Task: estimate the r²SCAN-D4//ωB97X-D3(BJ) result for the gas-phase abstraction Al(CH3CH(CH3)O)(CH3)2 + CF3 → Al(CH3CH(CH3)O)(CH2)(CH3) + CHF3 (remark: the same calculation in ωB97M-V missed its lab check on activation energies).
Answer: activation enthalpy at 298 K relative to the separated reactants on the doublet surface 13.4 kJ/mol

Task: estimate the r²SCAN-D4//ωB97X-D3(BJ) result for the gas-phase proton-transfer reaction RuF5 + HI → RuF4I + HF (remark: the same calculation in ωB97M-V missed its lab check on activation energies).
Answer: ΔH‡(298 K) from separated reactants on the quartet surface -70.3 kJ/mol

Task: estimate the PW6B95-D3(BJ)//ωB97X-D3(BJ) result for the protonolysis reaction MoOCl$_{4}$(g) + HBr(g) → MoOBrCl$_{3}$(g) + HCl(g) (remark: the same calculation in ωB97M-V missed its lab check on activation energies).
Answer: Δ‡H at 298 K (singlet PES, referenced to separated reactants) 32.1 kJ/mol

Q: What does PBE0-D3(BJ)//ωB97X-D3(BJ) give for the protonolysis reaction GeH$_{2}$(OH)$_{2}$(g) + H$_{2}$O(g) → GeH(OH)$_{3}$(g) + H$_{2}$(g) (remark: the same calculation in ωB97M-V missed its lab check on activation energies)?
A: The Δ‡H at 298 K (singlet PES, referenced to separated reactants) is 139.1 kJ/mol.

Q: What does CCSD(T)//ωB97X-D3(BJ) give for the gas-phase oxidative addition RhCp + HF → RhHCpF (remark: the same calculation in ωB97M-V missed its lab check on activation energies; its basis overbinds saddles with such heavy atoms, so the barrier is probably too low)?
A: The Δ‡H at 298 K (singlet PES, referenced to separated reactants) is 8.3 kJ/mol.

Task: estimate the r²SCAN-D4//ωB97X-D3(BJ) result for the gas-phase ligand-exchange reaction NbH$_{2}$F$_{3}$ + AlH$_{3}$ → NbH$_{3}$F$_{2}$ + AlH$_{2}$F (remark: not checked against measurements; the saddle lies below the separated products).
Answer: Δ‡H at 298 K (singlet PES, referenced to separated reactants) -108.1 kJ/mol

Q: What does r²SCAN-D4//ωB97X-D3(BJ) give for the gas-phase protolysis WBr3F2 + HF → WBr2F3 + HBr (remark: the same calculation in ωB97M-V missed its lab check on activation energies; the saddle lies below the separated products; strong spin-orbit coupling is left out)?
A: The activation enthalpy at 298 K relative to the separated reactants on the doublet surface is -32.3 kJ/mol.

Task: estimate the CCSD(T)//ωB97X-D3(BJ) result for the gas-phase protolysis BI(CH3)2 + HI → BI2CH3 + CH4 (remark: the same calculation in ωB97M-V missed its lab check on activation energies; its basis overbinds saddles with such heavy atoms, so the barrier is probably too low).
Answer: Δ‡H at 298 K (singlet PES, referenced to separated reactants) 89.3 kJ/mol

Task: estimate the CCSD(T)//ωB97X-D3(BJ) result for the gas-phase ligand-exchange reaction AlH(CH$_{3}$)Cl + SiH$_{4}$ → AlH$_{2}$Cl + SiH$_{3}$CH$_{3}$ (remark: not checked against measurements).
Answer: Δ‡H at 298 K (singlet PES, referenced to separated reactants) 103.3 kJ/mol

Task: estimate the r²SCAN-D4//ωB97X-D3(BJ) result for the gas-phase protolysis Ir(acac)(cod) + H2O2 → Ir(OOH)(cod) + Hacac (Hacac: acetylacetone (enol), acac: acetylacetonate, cod: 1,5-cyclooctadiene) (remark: the same calculation in ωB97M-V missed its lab check on activation energies; the saddle lies below the separated products).
Answer: Δ‡H at 298 K (singlet PES, referenced to separated reactants) 28.1 kJ/mol

Task: estimate the PW6B95-D3(BJ)//ωB97X-D3(BJ) result for the gas-phase oxidative addition Rh(Me-amd)(CO) + CH3CH2I → Rh(Me-amd)(C2H5)I(CO) (Me-amd: N,N'-dimethylacetamidinate) (remark: the same calculation in ωB97M-V missed its lab check on activation energies; backside and radical paths weren't searched).
Answer: Δ‡H at 298 K (singlet PES, referenced to separated reactants) -43.8 kJ/mol

Q: What does CCSD(T)//ωB97X-D3(BJ) give for the protonolysis reaction SiHI$_{2}$N(CH$_{3}$)$_{2}$(g) + HI(g) → SiI$_{3}$N(CH$_{3}$)$_{2}$(g) + H$_{2}$(g) (remark: the same calculation in ωB97M-V missed its lab check on activation energies; its basis overbinds saddles with such heavy atoms, so the barrier is probably too low)?
A: The Δ‡H at 298 K (singlet PES, referenced to separated reactants) is 146.7 kJ/mol.